Calculations on MoPo2O7 (space group Pmn21) with r2SCAN+rVV10 yield a shear modulus of 19 GPa and a Young's modulus of 48 GPa. Calculations on NbZnGaAl (space group Pmmm) with DFT (r2SCAN) yield a shear modulus of 80 GPa and a Young's modulus of 200 GPa. Calculations on MnAl30HfO48 (space group P1) with DFT (r2SCAN) yield a shear modulus of 145 GPa and a Young's modulus of 364 GPa. With DFT (r2SCAN), we obtain for Ba₃Ir₆O₁₉Rb (space group R3, rhombohedral) a shear modulus of 48 GPa and a Young's modulus of 128 GPa.